Calculated properties

We ran PBEsol on the (0001) surface plane of trigonal intermetallic Mg6Ir2Rh (P-3m1) (8.4 Å slab) and found that its work function is 3.26 eV.
When La5TlSe2S2 (Cm) is calculated with BLYP, the density of states within about 0.4 eV of the Fermi level is 0.550 states/eV per atom.
When the (010) surface plane of monoclinic ordered CdS0.75Te0.25 (Cm) (4.2 Å slab) is calculated with r2SCAN, the surface energy is 0.29 J/m².
We ran r²SCAN+D3(BJ) on trigonal F6GeRb2 (P-3m1) and found that its elastic constant C44 is 16.90 GPa, its Poisson's ratio (Hill average) is 0.277, its longitudinal speed of sound in a polycrystal is 3.669 km/s, its transverse speed of sound in a polycrystal is 2.038 km/s and its elastic Debye temperature is 272.4 K.
When La_Zn× in tetragonal intermetallic LaNi4Zn2 (I4/mmm) (relative to the pure elements, supercell of 28 atoms) is calculated with HSE06 (remark: doubtful: it includes the strain energy of another functional's geometry), the defect formation energy is 1.59 eV.
We ran r²SCAN+rVV10 on monoclinic ordered Sn0.5Ge0.5Sb2Te4 (C2/m) and found that its mean spacing of the layers is 13.90 Å.
When the (110) surface plane of tetragonal intermetallic Zr4CoAg (P4/mmm) (4.5 Å slab) is calculated with EAM (force field), the surface energy is 1.59 J/m².
We ran r2SCAN on Cr_Ti× in cubic ordered Hf0.5Ti0.5Cr2 (F-43m) (calculated in a cell of 24 atoms) and found that its density of states within about 0.4 eV of the Fermi level is 0.643 states/eV per atom.